Relaxed structures from a DFT study of an N vacancy near the interface of pseudomorphic Al0.5Ga0.5N on GaN(0001)

They can include metastable forms and reference structures, such as a clean host or a free molecule. Learned potentials proposed many of the starting structures, and made any amorphous part.

A periodic cell (Al40Ga120N159, charge -2, net moment 1 μB), relaxed in r2SCAN:
319
Lattice="12.7344 0 0 0 11.0283 0 0 0 25.6158" pbc="T T T"
N 3.177 1.846 0.671
N 6.364 1.847 0.721
N 9.543 1.846 0.678
N 12.732 1.849 0.715
N 1.588 4.605 0.68
N 4.773 4.605 0.721
N 7.952 4.603 0.677
N 11.137 4.608 0.727
N 3.182 7.364 0.714
N 6.362 7.36 0.674
N 9.547 7.363 0.722
N 12.729 7.363 0.67
N 1.59 10.118 0.715
N 4.768 10.115 0.667
N 7.956 10.119 0.72
N 11.139 10.114 0.671
Ga 1.591 0.93 1.337
Ga 4.764 0.922 1.327
Ga 7.959 0.93 1.344
Ga 11.135 0.923 1.325
Ga 0.001 3.687 1.341
Ga 3.174 3.68 1.331
Ga 6.367 3.687 1.344
Ga 9.54 3.681 1.334
Ga 1.583 6.442 1.328
Ga 4.775 6.445 1.341
Ga 7.949 6.439 1.333
Ga 11.145 6.448 1.344
Ga 3.184 9.202 1.341
Ga 6.356 9.196 1.328
Ga 9.553 9.203 1.342
Ga 12.727 9.196 1.329
N 1.591 0.923 3.294
N 4.77 0.92 3.288
N 7.957 0.923 3.298
N 11.138 0.921 3.287
N 3.179 3.678 3.29
N 6.366 3.68 3.299
N 9.545 3.678 3.293
N 12.733 3.68 3.296
N 1.587 6.437 3.288
N 4.774 6.438 3.296
N 7.954 6.435 3.291
N 11.142 6.439 3.298
N 3.183 9.195 3.296
N 6.362 9.193 3.288
N 9.55 9.195 3.297
N 12.73 9.193 3.289
Ga 3.181 1.841 3.931
Ga 6.362 1.84 3.929
Ga 9.549 1.841 3.932
Ga 12.731 1.84 3.926
Ga 1.59 4.598 3.93
Ga 4.771 4.597 3.929
Ga 7.957 4.598 3.934
Ga 11.139 4.598 3.928
Ga -0.001 7.356 3.932
Ga 3.18 7.355 3.928
Ga 6.365 7.356 3.932
Ga 9.547 7.355 3.929
Ga 1.588 10.112 3.927
Ga 4.773 10.113 3.931
Ga 7.955 10.112 3.928
Ga 11.141 10.113 3.931
N 3.182 1.836 5.887
N 6.364 1.836 5.887
N 9.549 1.836 5.888
N 12.732 1.836 5.885
N 1.59 4.592 5.887
N 4.773 4.592 5.886
N 7.957 4.593 5.89
N 11.14 4.592 5.886
N 3.181 7.35 5.886
N 12.732 7.35 5.889
N 6.365 7.35 5.888
N 9.548 7.35 5.886
N 1.589 10.107 5.885
N 4.774 10.107 5.888
N 7.956 10.107 5.886
N 11.14 10.108 5.888
Ga 1.589 0.916 6.524
Ga 4.774 0.917 6.525
Ga 7.956 0.917 6.526
Ga 11.141 0.917 6.524
Ga 3.181 3.673 6.525
Ga 6.364 3.673 6.527
Ga 9.549 3.673 6.526
Ga 12.732 3.673 6.525
Ga 1.59 6.429 6.524
Ga 4.773 6.429 6.525
Ga 7.957 6.431 6.525
Ga 11.139 6.429 6.525
Ga 3.181 9.187 6.524
Ga 6.366 9.188 6.525
Ga 9.548 9.188 6.524
Ga 12.733 9.188 6.524
N 1.591 0.911 8.483
N 4.775 0.913 8.481
N 7.958 0.912 8.485
N 11.142 0.913 8.48
N -0.001 3.667 8.484
N 3.183 3.667 8.482
N 6.366 3.667 8.486
N 9.551 3.668 8.483
N 1.592 6.422 8.48
N 4.776 6.423 8.483
N 7.959 6.425 8.482
N 11.141 6.423 8.483
N -0.001 9.182 8.48
N 3.184 9.182 8.483
N 6.368 9.183 8.481
N 9.55 9.183 8.483
Ga 3.184 1.83 9.119
Ga 6.365 1.829 9.124
Ga 9.552 1.83 9.121
Ga 12.733 1.829 9.121
Ga 1.592 4.585 9.121
Ga 4.773 4.584 9.123
Ga 7.96 4.588 9.119
Ga 11.142 4.585 9.123
Ga 0 7.343 9.113
Ga 3.182 7.341 9.116
Ga 6.368 7.345 9.117
Ga 9.549 7.344 9.12
Ga 1.59 10.1 9.119
Ga 4.777 10.104 9.117
Ga 7.958 10.101 9.122
Ga 11.142 10.104 9.117
N 3.185 1.825 11.075
N 6.363 1.823 11.085
N 9.554 1.826 11.078
N 12.732 1.822 11.08
N 1.593 4.577 11.079
N 4.771 4.577 11.084
N 7.96 4.584 11.076
N 11.141 4.577 11.083
N 0.001 7.336 11.067
N 3.182 7.333 11.073
N 6.369 7.342 11.073
N 9.548 7.34 11.079
N 1.589 10.093 11.078
N 4.78 10.102 11.072
N 7.957 10.098 11.081
N 11.142 10.102 11.071
Ga 1.593 0.906 11.711
Ga 4.77 0.907 11.727
Ga 7.961 0.909 11.715
Ga 11.144 0.908 11.728
Ga 0.001 3.657 11.72
Ga 3.18 3.655 11.729
Ga 6.369 3.663 11.713
Ga 9.548 3.661 11.723
Ga 1.589 6.416 11.714
Ga 4.778 6.418 11.706
Ga 7.957 6.42 11.72
Ga 11.143 6.42 11.706
Ga 3.19 9.174 11.696
Ga 6.366 9.178 11.719
Ga 9.553 9.181 11.709
Ga 12.727 9.172 11.708
N 3.232 9.182 13.641
N 1.626 0.91 13.662
N 4.738 0.889 13.699
N 7.995 0.927 13.67
N 11.122 0.891 13.697
N 3.151 3.629 13.701
N 9.518 3.641 13.689
N 0.034 3.665 13.676
N 6.402 3.677 13.666
N 1.561 6.393 13.678
N 4.814 6.43 13.658
N 7.93 6.401 13.687
N 11.173 6.432 13.657
N 12.692 9.146 13.666
N 6.341 9.159 13.686
N 9.585 9.198 13.662
Ga 1.595 10.068 14.245
Ga 0.021 1.808 14.321
Al 3.168 1.808 14.302
Ga 6.368 1.823 14.292
Al 9.56 1.824 14.282
Al 1.591 4.575 14.274
Ga 4.778 4.576 14.283
Al 7.961 4.581 14.272
Ga 11.144 4.578 14.283
Al -0.001 7.331 14.262
Ga 3.188 7.33 14.271
Al 6.369 7.338 14.268
Ga 9.556 7.342 14.281
Al 4.778 10.093 14.267
Ga 7.964 10.098 14.285
Al 11.147 10.098 14.272
N 3.119 1.779 16.216
N 9.532 1.808 16.177
N 1.559 4.56 16.161
N 4.807 4.589 16.236
N 7.926 4.567 16.166
N 11.169 4.597 16.231
N 3.224 7.33 16.221
N 6.337 7.324 16.162
N 12.698 7.302 16.151
N 9.582 7.366 16.238
N 1.628 10.035 16.169
N 4.749 10.078 16.157
N 7.994 10.122 16.241
N 11.116 10.086 16.162
N 0.075 1.814 16.296
N 6.393 1.84 16.251
Ga 4.754 0.898 16.835
Al 7.971 0.917 16.814
Al 0.007 3.671 16.827
Ga 3.167 3.658 16.817
Al 6.373 3.666 16.808
Ga 9.546 3.664 16.816
Ga 1.586 6.413 16.809
Al 4.787 6.415 16.804
Ga 7.955 6.424 16.811
Al 11.146 6.423 16.807
Al 3.207 9.148 16.793
Ga 6.364 9.18 16.811
Al 9.565 9.195 16.808
Ga 12.723 9.152 16.801
Al 1.61 0.776 16.898
Ga 11.162 0.908 16.856
N 8.002 0.957 18.705
N 6.408 3.694 18.699
N 12.713 3.84 18.688
N 4.839 6.44 18.693
N 11.158 6.49 18.696
N 3.296 9.12 18.67
N 9.597 9.245 18.698
N 12.694 9.153 18.747
N 4.674 0.923 18.786
N 11.191 0.943 18.798
N 3.165 3.713 18.763
N 9.51 3.67 18.772
N 1.566 6.429 18.764
N 7.931 6.426 18.769
N 6.35 9.191 18.768
Ga 1.665 10.207 19.118
Ga 6.351 1.844 19.335
Al 9.59 1.848 19.338
Al 3.022 1.897 19.349
Al 1.571 4.612 19.332
Ga 4.797 4.603 19.335
Al 7.952 4.599 19.336
Ga 11.12 4.644 19.343
Ga 3.208 7.332 19.332
Al 6.366 7.363 19.33
Ga 9.559 7.392 19.332
Al 12.732 7.362 19.328
Al 4.757 10.109 19.323
Ga 7.978 10.133 19.335
Al 11.179 10.143 19.329
Ga 0.271 1.981 19.365
N 3.141 1.831 21.24
N 9.505 1.835 21.23
N 1.545 4.593 21.232
N 7.915 4.589 21.229
N 6.329 7.345 21.224
N 12.697 7.348 21.223
N 4.742 10.101 21.218
N 11.106 10.108 21.224
N 1.627 10.172 21.211
N 6.391 1.868 21.296
N 4.803 4.624 21.301
N 11.156 4.644 21.31
N 3.214 7.378 21.297
N 9.575 7.392 21.297
N 7.989 10.143 21.299
N 12.732 1.899 21.369
Al 1.571 0.943 21.844
Ga 4.755 0.925 21.849
Ga 0.013 9.22 21.814
Al 3.168 9.22 21.819
Al 7.959 0.938 21.859
Ga 11.13 0.938 21.855
Ga 3.162 3.688 21.86
Al 6.365 3.689 21.864
Ga 9.537 3.686 21.865
Al 12.72 3.708 21.882
Ga 1.579 6.445 21.858
Al 4.776 6.449 21.863
Ga 7.948 6.443 21.859
Al 11.142 6.463 21.865
Ga 6.354 9.2 21.855
Al 9.559 9.214 21.86
N 3.211 9.227 23.731
N 1.622 0.949 23.753
N 4.736 0.91 23.816
N 11.095 0.909 23.828
N 7.988 0.953 23.756
N 0.028 3.726 23.777
N 3.142 3.67 23.822
N 6.398 3.708 23.759
N 9.51 3.669 23.827
N 1.554 6.429 23.821
N 7.92 6.425 23.821
N 4.809 6.466 23.758
N 11.172 6.474 23.761
N 6.328 9.181 23.817
N 9.582 9.225 23.757
N 12.702 9.188 23.797
Al 3.173 1.845 24.385
Ga 6.364 1.85 24.383
Al 9.542 1.847 24.395
Ga 12.731 1.855 24.369
Al 1.585 4.612 24.398
Ga 4.774 4.609 24.384
Al 7.95 4.605 24.395
Ga 11.139 4.618 24.391
Ga 3.184 7.375 24.373
Al 6.36 7.363 24.392
Ga 9.55 7.371 24.385
Al 12.729 7.372 24.383
Ga 1.592 10.126 24.374
Al 4.763 10.118 24.38
Ga 7.96 10.125 24.382
Al 11.141 10.12 24.383

A periodic cell (Al40Ga120N159, charge -2, net moment 1 μB), relaxed in r2SCAN:
319
Lattice="12.7344 0 0 0 11.0283 0 0 0 25.6158" pbc="T T T"
N 0.006 1.834 0.715
N 3.187 1.83 0.672
N 6.375 1.833 0.722
N 9.556 1.831 0.668
N 1.592 4.585 0.669
N 4.782 4.588 0.723
N 7.962 4.589 0.675
N 11.15 4.59 0.713
N 0.003 7.344 0.676
N 3.191 7.343 0.726
N 6.371 7.345 0.678
N 9.558 7.349 0.72
N 1.6 10.103 0.715
N 4.782 10.102 0.681
N 7.967 10.105 0.722
N 11.145 10.107 0.67
Ga 1.601 0.915 1.337
Ga 4.775 0.911 1.331
Ga 7.971 0.918 1.342
Ga 11.143 0.912 1.328
Ga 0.009 3.672 1.341
Ga 3.18 3.665 1.328
Ga 6.377 3.673 1.345
Ga 9.552 3.667 1.326
Ga 1.59 6.421 1.33
Ga 4.786 6.428 1.346
Ga 7.96 6.425 1.332
Ga 11.153 6.429 1.341
Ga 0 9.183 1.324
Ga 3.193 9.187 1.341
Ga 6.369 9.181 1.335
Ga 9.563 9.19 1.342
N 1.594 0.917 3.294
N 4.774 0.915 3.291
N 7.962 0.918 3.297
N 11.142 0.916 3.288
N 0.003 3.675 3.296
N 3.182 3.672 3.289
N 6.37 3.674 3.299
N 9.55 3.672 3.287
N 1.591 6.428 3.29
N 4.779 6.431 3.3
N 7.958 6.43 3.291
N 11.145 6.431 3.296
N -0.001 9.187 3.286
N 3.187 9.188 3.297
N 6.367 9.186 3.293
N 9.554 9.189 3.297
Ga 0 1.835 3.927
Ga 3.184 1.836 3.931
Ga 6.367 1.835 3.929
Ga 9.553 1.837 3.931
Ga 1.593 4.593 3.932
Ga 4.774 4.591 3.929
Ga 7.961 4.593 3.932
Ga 11.142 4.592 3.927
Ga 3.183 7.349 3.928
Ga 9.551 7.35 3.928
Ga 0.002 7.351 3.929
Ga 6.369 7.35 3.935
Ga 1.591 10.106 3.926
Ga 4.776 10.107 3.932
Ga 7.96 10.107 3.929
Ga 11.145 10.108 3.93
N 3.18 1.839 5.888
N 6.362 1.839 5.887
N 9.546 1.839 5.888
N 12.73 1.839 5.885
N 1.588 4.596 5.888
N 4.771 4.596 5.887
N 7.954 4.596 5.888
N 11.138 4.596 5.885
N 3.18 7.353 5.887
N 6.363 7.353 5.891
N 9.546 7.353 5.886
N 12.731 7.354 5.886
N 1.588 10.11 5.885
N 4.772 10.11 5.889
N 7.954 10.11 5.887
N 11.139 10.111 5.887
Ga 1.587 0.92 6.524
Ga 4.771 0.92 6.526
Ga 7.953 0.92 6.525
Ga 11.139 0.92 6.524
Ga 3.18 3.677 6.525
Ga 6.362 3.677 6.526
Ga 9.546 3.678 6.523
Ga 12.73 3.677 6.524
Ga 1.588 6.435 6.525
Ga 4.77 6.434 6.527
Ga 7.955 6.435 6.525
Ga 11.139 6.435 6.523
Ga 3.179 9.191 6.526
Ga 6.362 9.192 6.527
Ga 9.546 9.191 6.524
Ga 12.731 9.192 6.523
N 1.584 0.923 8.483
N 4.766 0.922 8.483
N 7.948 0.923 8.483
N 11.134 0.923 8.48
N 3.177 3.679 8.481
N 6.358 3.68 8.485
N 9.542 3.682 8.479
N 12.727 3.682 8.483
N 1.586 6.439 8.482
N 4.767 6.437 8.487
N 7.951 6.438 8.482
N 11.136 6.44 8.482
N 3.176 9.195 8.485
N 6.358 9.195 8.484
N 9.542 9.194 8.482
N 12.729 9.195 8.479
Ga 3.176 1.843 9.119
Ga 6.355 1.841 9.123
Ga 9.542 1.844 9.113
Ga 12.725 1.842 9.119
Ga 1.587 4.601 9.117
Ga 4.764 4.598 9.124
Ga 7.95 4.601 9.117
Ga 11.132 4.602 9.116
Ga 3.175 7.358 9.125
Ga 6.36 7.357 9.12
Ga 9.542 7.356 9.12
Ga 12.729 7.359 9.118
Ga 1.583 10.114 9.121
Ga 4.767 10.115 9.124
Ga 7.949 10.113 9.121
Ga 11.137 10.113 9.115
N 3.171 1.846 11.075
N 6.346 1.843 11.084
N 9.535 1.848 11.067
N 12.717 1.846 11.077
N 1.587 4.606 11.072
N 4.757 4.599 11.084
N 7.945 4.604 11.073
N 11.124 4.607 11.073
N 3.17 7.362 11.086
N 6.356 7.36 11.076
N 9.535 7.359 11.079
N 12.727 7.365 11.074
N 1.578 10.117 11.08
N 4.763 10.119 11.083
N 7.943 10.114 11.08
N 11.135 10.114 11.07
Ga 1.579 0.928 11.711
Ga 4.753 0.927 11.731
Ga 7.944 0.927 11.707
Ga 11.121 0.923 11.707
Ga 3.167 3.678 11.727
Ga 6.354 3.684 11.711
Ga 9.535 3.684 11.713
Ga 12.722 3.693 11.696
Ga 1.578 6.441 11.722
Ga 4.764 6.44 11.713
Ga 7.945 6.44 11.72
Ga 11.134 6.447 11.708
Ga 3.168 9.202 11.722
Ga 6.352 9.196 11.723
Ga 9.541 9.2 11.709
Ga 12.725 9.2 11.727
N 0.015 3.723 13.641
N 4.716 0.913 13.703
N 7.969 0.946 13.659
N 11.081 0.906 13.665
N 1.599 0.953 13.661
N 3.135 3.656 13.698
N 6.382 3.703 13.664
N 9.503 3.671 13.678
N 1.548 6.427 13.687
N 7.915 6.425 13.687
N 4.794 6.457 13.666
N 11.166 6.475 13.661
N 3.193 9.225 13.679
N 6.322 9.18 13.69
N 9.571 9.22 13.661
N 12.7 9.191 13.695
Ga 12.699 1.863 14.244
Al 3.147 1.838 14.303
Ga 6.349 1.847 14.284
Al 9.531 1.85 14.259
Al 1.577 4.607 14.268
Ga 4.757 4.599 14.29
Al 7.943 4.605 14.268
Ga 11.127 4.617 14.272
Ga 3.171 7.363 14.286
Al 6.353 7.359 14.274
Ga 9.541 7.367 14.282
Al 12.728 7.373 14.279
Ga 1.578 10.144 14.322
Al 4.761 10.117 14.278
Ga 7.949 10.12 14.283
Al 11.133 10.121 14.271
N 9.486 1.838 16.149
N 3.098 1.807 16.217
N 6.376 1.86 16.237
N 12.686 1.909 16.167
N 1.548 4.587 16.158
N 4.783 4.605 16.246
N 7.907 4.586 16.16
N 11.143 4.651 16.223
N 6.322 7.335 16.168
N 3.206 7.373 16.234
N 9.569 7.388 16.238
N 12.703 7.361 16.173
N 4.739 10.093 16.166
N 7.983 10.136 16.24
N 11.109 10.103 16.161
N 1.615 10.187 16.296
Ga 4.75 0.91 16.82
Al 7.949 0.932 16.804
Ga 11.102 0.933 16.799
Ga 3.148 3.662 16.835
Al 6.358 3.68 16.806
Ga 9.531 3.688 16.803
Al 12.706 3.72 16.793
Ga 1.58 6.437 16.817
Al 4.769 6.43 16.812
Ga 7.946 6.437 16.81
Al 11.143 6.468 16.809
Al 3.189 9.197 16.83
Ga 6.355 9.188 16.817
Al 9.558 9.211 16.808
Al 1.473 1.006 16.901
Ga 0.004 9.219 16.855
N 8.009 0.944 18.694
N 11.083 0.913 18.746
N 6.409 3.685 18.697
N 12.716 3.807 18.67
N 4.833 6.391 18.702
N 11.186 6.511 18.698
N 3.329 9.088 18.69
N 9.614 9.228 18.698
N 4.806 0.876 18.766
N 3.126 3.568 18.787
N 9.512 3.675 18.761
N 1.576 6.404 18.772
N 7.941 6.416 18.768
N 0.054 9.237 18.798
N 6.373 9.156 18.773
Ga 0.117 1.853 19.116
Ga 6.397 1.835 19.335
Al 9.559 1.849 19.327
Ga 4.77 4.541 19.337
Al 1.573 4.572 19.325
Al 7.953 4.595 19.332
Ga 11.135 4.646 19.33
Ga 3.218 7.305 19.344
Al 6.369 7.33 19.334
Al 0.034 7.396 19.334
Ga 9.568 7.382 19.334
Al 4.795 10.077 19.335
Ga 7.993 10.119 19.331
Al 11.191 10.134 19.328
Al 3.157 1.657 19.352
Ga 1.858 10.275 19.362
N 0.071 1.839 21.212
N 3.159 1.801 21.244
N 9.526 1.818 21.221
N 1.565 4.565 21.22
N 7.927 4.569 21.226
N 6.34 7.318 21.228
N 12.709 7.321 21.226
N 4.757 10.068 21.234
N 11.124 10.085 21.223
N 6.412 1.845 21.301
N 4.814 4.591 21.299
N 11.175 4.612 21.294
N 3.232 7.34 21.31
N 9.59 7.37 21.299
N 8.005 10.123 21.296
N 1.647 10.08 21.366
Al 1.602 0.89 21.845
Ga 11.174 0.921 21.814
Al 0.013 3.649 21.819
Ga 4.779 0.894 21.862
Al 7.981 0.916 21.861
Ga 3.176 3.652 21.852
Al 6.379 3.665 21.865
Ga 9.55 3.667 21.856
Ga 1.59 6.414 21.859
Al 4.792 6.413 21.866
Ga 7.962 6.423 21.86
Al 11.159 6.432 21.858
Ga 0.011 9.175 21.852
Al 3.206 9.162 21.881
Ga 6.376 9.174 21.86
Al 9.574 9.195 21.858
N 0.041 3.683 23.731
N 1.633 0.933 23.754
N 4.752 0.887 23.824
N 8.006 0.932 23.757
N 11.121 0.896 23.796
N 3.155 3.647 23.819
N 6.412 3.687 23.76
N 9.522 3.65 23.817
N 1.563 6.402 23.822
N 4.825 6.439 23.762
N 7.934 6.406 23.822
N 11.186 6.447 23.756
N 3.242 9.191 23.777
N 6.347 9.16 23.823
N 9.597 9.206 23.756
N 12.702 9.158 23.826
Ga 0.013 1.832 24.374
Al 3.185 1.826 24.386
Ga 6.382 1.831 24.385
Al 9.563 1.829 24.381
Al 1.591 4.58 24.382
Ga 4.785 4.584 24.386
Al 7.965 4.586 24.393
Ga 11.159 4.588 24.372
Al 0.004 7.344 24.392
Ga 3.198 7.338 24.389
Al 6.374 7.341 24.395
Ga 9.566 7.35 24.383
Ga 1.605 10.1 24.369
Al 4.786 10.096 24.399
Ga 7.976 10.105 24.384
Al 11.151 10.106 24.382

A periodic cell (Al40Ga120N159, charge -1), relaxed in r2SCAN:
319
Lattice="12.7344 0 0 0 11.0283 0 0 0 25.6158" pbc="T T T"
N 3.178 1.846 0.677
N 6.364 1.847 0.727
N 9.543 1.847 0.684
N 12.732 1.849 0.721
N 1.588 4.606 0.686
N 4.774 4.605 0.727
N 7.952 4.604 0.683
N 11.138 4.608 0.733
N 3.183 7.365 0.72
N 6.362 7.36 0.68
N 9.548 7.363 0.728
N 12.729 7.363 0.676
N 1.591 10.118 0.721
N 4.768 10.116 0.673
N 7.957 10.119 0.725
N 11.139 10.114 0.676
Ga 1.591 0.931 1.337
Ga 4.764 0.923 1.327
Ga 7.959 0.93 1.345
Ga 11.135 0.924 1.325
Ga 0.001 3.687 1.341
Ga 3.175 3.681 1.331
Ga 6.368 3.687 1.345
Ga 9.541 3.682 1.335
Ga 1.584 6.443 1.329
Ga 4.776 6.446 1.342
Ga 7.95 6.439 1.333
Ga 11.145 6.448 1.344
Ga 3.184 9.203 1.341
Ga 6.357 9.197 1.329
Ga 9.554 9.203 1.342
Ga 12.727 9.197 1.329
N 1.591 0.923 3.298
N 4.77 0.921 3.292
N 7.957 0.923 3.303
N 11.138 0.921 3.291
N 3.179 3.678 3.294
N 6.366 3.681 3.303
N 9.545 3.679 3.297
N 12.733 3.681 3.3
N 1.587 6.437 3.293
N 4.774 6.438 3.301
N 7.954 6.436 3.296
N 11.142 6.439 3.302
N 3.183 9.195 3.3
N 6.362 9.193 3.293
N 9.55 9.196 3.301
N 12.73 9.193 3.293
Ga 3.181 1.841 3.93
Ga 6.363 1.84 3.928
Ga 9.549 1.841 3.931
Ga 12.731 1.84 3.925
Ga 1.59 4.599 3.929
Ga 4.771 4.598 3.928
Ga 7.957 4.598 3.933
Ga 11.139 4.598 3.927
Ga -0.001 7.357 3.931
Ga 3.18 7.355 3.927
Ga 6.365 7.356 3.931
Ga 9.547 7.356 3.928
Ga 1.588 10.113 3.926
Ga 4.773 10.113 3.93
Ga 7.955 10.112 3.927
Ga 11.141 10.114 3.93
N 3.182 1.836 5.888
N 6.365 1.836 5.888
N 9.549 1.836 5.889
N 12.732 1.836 5.886
N 1.59 4.592 5.887
N 4.773 4.592 5.888
N 7.957 4.593 5.891
N 11.14 4.592 5.887
N 3.182 7.349 5.887
N 12.733 7.35 5.889
N 6.365 7.35 5.889
N 9.548 7.35 5.887
N 1.59 10.107 5.886
N 4.774 10.107 5.889
N 7.957 10.107 5.887
N 11.141 10.108 5.888
Ga 1.589 0.916 6.522
Ga 4.774 0.917 6.523
Ga 7.957 0.916 6.524
Ga 11.141 0.917 6.522
Ga 3.182 3.673 6.523
Ga 6.364 3.673 6.525
Ga 9.549 3.673 6.524
Ga 12.732 3.673 6.522
Ga 1.59 6.429 6.522
Ga 4.774 6.429 6.523
Ga 7.957 6.431 6.523
Ga 11.14 6.429 6.522
Ga 3.181 9.187 6.522
Ga 6.366 9.188 6.523
Ga 9.548 9.188 6.522
Ga 12.733 9.188 6.522
N 1.59 0.911 8.48
N 4.775 0.913 8.478
N 7.957 0.912 8.482
N 11.141 0.913 8.477
N 3.182 3.667 8.479
N 6.365 3.667 8.483
N 9.55 3.668 8.481
N 12.733 3.667 8.481
N 1.591 6.422 8.477
N 4.775 6.423 8.48
N 7.958 6.425 8.479
N 11.14 6.423 8.48
N 3.183 9.182 8.48
N 6.367 9.183 8.478
N 9.549 9.183 8.48
N 12.732 9.182 8.477
Ga 3.184 1.83 9.117
Ga 6.365 1.828 9.122
Ga 9.551 1.83 9.119
Ga 12.732 1.829 9.119
Ga 1.591 4.584 9.119
Ga 4.772 4.584 9.121
Ga 7.959 4.587 9.117
Ga 11.141 4.584 9.121
Ga 0 7.342 9.111
Ga 3.182 7.341 9.113
Ga 6.367 7.345 9.115
Ga 9.549 7.344 9.117
Ga 1.59 10.1 9.116
Ga 4.777 10.103 9.114
Ga 7.957 10.101 9.119
Ga 11.142 10.104 9.114
N 3.185 1.824 11.069
N 6.364 1.823 11.079
N 9.554 1.826 11.073
N 12.733 1.822 11.074
N 1.593 4.577 11.073
N 4.771 4.576 11.078
N 7.961 4.584 11.07
N 11.142 4.577 11.078
N 0.001 7.335 11.06
N 3.182 7.332 11.067
N 6.37 7.341 11.068
N 9.548 7.339 11.073
N 1.589 10.092 11.071
N 4.781 10.102 11.066
N 7.957 10.097 11.075
N 11.142 10.102 11.065
Ga 1.593 0.905 11.709
Ga 4.77 0.907 11.726
Ga 7.961 0.908 11.714
Ga 11.145 0.907 11.726
Ga 0.001 3.656 11.718
Ga 3.18 3.655 11.728
Ga 6.369 3.663 11.711
Ga 9.548 3.661 11.722
Ga 1.589 6.415 11.713
Ga 4.778 6.418 11.705
Ga 7.957 6.42 11.718
Ga 11.143 6.419 11.705
Ga 3.191 9.173 11.694
Ga 6.366 9.177 11.717
Ga 9.553 9.18 11.708
Ga 12.726 9.171 11.706
N 3.231 9.181 13.634
N 1.625 0.909 13.655
N 4.738 0.888 13.692
N 7.994 0.926 13.665
N 11.121 0.89 13.691
N 3.151 3.628 13.694
N 9.518 3.64 13.683
N 0.033 3.664 13.67
N 6.401 3.676 13.66
N 1.56 6.393 13.671
N 4.813 6.429 13.652
N 7.93 6.401 13.68
N 11.171 6.431 13.651
N 12.69 9.145 13.659
N 6.341 9.159 13.679
N 9.584 9.197 13.656
Ga 1.595 10.066 14.242
Ga 0.021 1.807 14.321
Al 3.168 1.807 14.3
Ga 6.367 1.822 14.292
Al 9.559 1.823 14.281
Al 1.591 4.575 14.273
Ga 4.777 4.575 14.283
Al 7.96 4.581 14.271
Ga 11.144 4.577 14.283
Al -0.001 7.33 14.26
Ga 3.188 7.329 14.271
Al 6.369 7.338 14.267
Ga 9.555 7.341 14.281
Al 4.777 10.093 14.265
Ga 7.963 10.098 14.285
Al 11.146 10.097 14.27
N 12.698 7.3 16.147
N 3.119 1.778 16.212
N 6.392 1.839 16.248
N 9.532 1.807 16.174
N 1.56 4.559 16.158
N 4.807 4.588 16.232
N 7.926 4.567 16.163
N 11.169 4.596 16.228
N 3.224 7.329 16.217
N 6.337 7.323 16.158
N 9.582 7.365 16.234
N 1.628 10.031 16.162
N 4.748 10.078 16.154
N 7.993 10.121 16.237
N 11.115 10.085 16.158
N 0.075 1.813 16.292
Ga 4.752 0.897 16.836
Al 7.971 0.917 16.815
Al 0.007 3.67 16.828
Ga 3.167 3.656 16.818
Al 6.373 3.666 16.809
Ga 9.546 3.663 16.818
Ga 1.585 6.412 16.81
Al 4.787 6.414 16.805
Ga 7.954 6.423 16.812
Al 11.146 6.422 16.808
Al 3.207 9.148 16.793
Ga 6.363 9.18 16.812
Al 9.565 9.195 16.809
Ga 12.722 9.151 16.801
Al 1.61 0.771 16.896
Ga 11.162 0.908 16.857
N 8.002 0.957 18.705
N 6.408 3.694 18.699
N 12.715 3.837 18.688
N 4.839 6.442 18.693
N 11.157 6.488 18.696
N 3.294 9.123 18.67
N 9.596 9.244 18.698
N 12.691 9.151 18.746
N 4.671 0.925 18.787
N 11.193 0.943 18.799
N 3.166 3.715 18.763
N 9.51 3.67 18.772
N 1.566 6.429 18.764
N 7.931 6.427 18.769
N 6.349 9.192 18.768
Ga 1.659 10.205 19.114
Ga 6.351 1.845 19.338
Al 9.591 1.848 19.34
Al 1.572 4.613 19.334
Ga 4.798 4.606 19.337
Al 7.953 4.599 19.338
Ga 11.121 4.642 19.345
Ga 3.207 7.334 19.334
Al 6.366 7.364 19.332
Ga 9.56 7.391 19.334
Al 12.731 7.361 19.329
Al 4.756 10.11 19.326
Ga 7.977 10.133 19.337
Al 11.178 10.142 19.331
Al 3.026 1.903 19.356
Ga 0.273 1.98 19.372
N 3.143 1.834 21.247
N 9.506 1.836 21.233
N 1.546 4.594 21.235
N 7.916 4.589 21.232
N 6.329 7.346 21.227
N 12.697 7.348 21.226
N 4.742 10.102 21.221
N 11.106 10.108 21.227
N 1.627 10.174 21.21
N 6.392 1.869 21.299
N 4.804 4.626 21.304
N 11.156 4.645 21.313
N 3.214 7.38 21.299
N 9.575 7.393 21.3
N 7.989 10.143 21.302
N 12.732 1.9 21.375
Al 1.571 0.945 21.847
Ga 0.014 9.222 21.815
Al 3.168 9.221 21.821
Ga 4.757 0.926 21.852
Al 7.959 0.938 21.861
Ga 11.13 0.938 21.858
Ga 3.163 3.69 21.864
Al 6.365 3.69 21.867
Ga 9.537 3.686 21.867
Al 12.72 3.71 21.886
Ga 1.579 6.447 21.86
Ga 7.948 6.444 21.861
Al 4.776 6.45 21.865
Al 11.142 6.464 21.867
Ga 6.355 9.2 21.858
Al 9.559 9.214 21.862
N 3.211 9.228 23.736
N 4.737 0.911 23.822
N 11.095 0.909 23.834
N 1.623 0.95 23.758
N 7.988 0.954 23.762
N 0.029 3.727 23.783
N 3.143 3.672 23.829
N 6.398 3.708 23.765
N 9.51 3.67 23.832
N 1.555 6.43 23.826
N 7.921 6.426 23.826
N 4.809 6.467 23.763
N 11.173 6.475 23.766
N 6.329 9.182 23.823
N 9.582 9.225 23.762
N 12.703 9.189 23.801
Al 3.174 1.846 24.387
Al 9.543 1.847 24.397
Ga 6.365 1.85 24.385
Ga 12.732 1.855 24.37
Al 1.585 4.613 24.401
Ga 4.775 4.61 24.386
Al 7.951 4.606 24.397
Ga 11.139 4.619 24.393
Ga 3.184 7.376 24.374
Al 6.361 7.363 24.394
Ga 9.55 7.371 24.387
Al 12.73 7.373 24.385
Ga 1.592 10.127 24.375
Al 4.764 10.119 24.383
Ga 7.96 10.126 24.383
Al 11.141 10.12 24.385
